vdW-DF gives GeTiO3 (space group P4mm) a mean atomic volume of 13.8 Å^3/atom.

GFN1-xTB (tight binding) gives PdNi3Si4 (space group Pm) (remark: doubtful: it relaxed to a cell whose proportions differ from the given one's by over 8%) a mean atomic volume of 14.4 Å^3/atom.